With HSE06 (relaxed in HSE06), we obtain for interstitial O in amorphous In-Zn oxide (In:Zn = 1:5) (mean over sites) (remark: a learned potential made the glass; not checked against measurements, and a related check on crystals missed) a (0/-1) CTL below the CBM of 0.37 eV.